DFT results

crystal	system	theory	remark	quadrupole coupling C_Q of ⁷¹Ga [MHz]
a-GaZnO (Ga:Zn = 1:1)	Ga atom (bonded to 5 O at 1.89 to 2.10 Å), defect-free, quenched sample 4	HSE06 on r²SCAN geometries	such values missed their lab check; a learned potential made the glass	-21.0
amorphous In-Ga oxide (In:Ga = 1:2)	Ga atom (bonded to 4 O; 3.59 Å from the defect) at an O vacancy holding two H (charge 0; as two H on metals; the missing O was bonded to 2 In and 1 Ga; nearest metals Ga at 1.9 Å, Ga at 2.7 Å, In at 2.9 Å, Ga at 3.2 Å and In at 3.3 Å)	LAK on r²SCAN geometries	such values missed their lab check; a learned potential made the glass; the sign means little, as η is near 1	-23.4